compound & symmetry & system & theory & remark & result \\
\hline
zinc-blende InP & F-43m & vacancy of P, charge +1, atom: P with 4 In at 2.52 to 2.59 Å, 4.2 Å from the defect & PBEsol ΔSCF on r²SCAN geometries & such values missed their lab check, which had only other elements; one k-point can split like atoms by about 0.3 eV & P 2p core-level shift relative to the perfect crystal 0.33 eV \\
quartz (silica) & P3$_2$21, No. 154 & complex of a P-for-Si substitution and an O interstitial, charge -1, atom: P with 5 O at 1.58 to 1.69 Å and 1 Si at 2.61 Å, part of the defect & HSE06 ΔSCF on r²SCAN geometries & such values missed their lab check, which had only other elements & P 2p binding energy minus that of phosphorus substituting for silicon in charge state +1 -3.41 eV \\
gallium phosphide (GaP) & - & H interstitial, charge +1, atom: P with 1 H at 1.42 Å and 3 Ga at 2.37 Å, 1.4 Å from the defect & r²SCAN ΔSCF & such values missed their lab check, which had only other elements & P 2p core-level shift relative to the perfect crystal 1.04 eV; P 2p initial-state CLS vs. defect-free bulk 0.90 eV; screening contribution to the P 2p binding-energy shift with respect to the pristine crystal 0.14 eV \\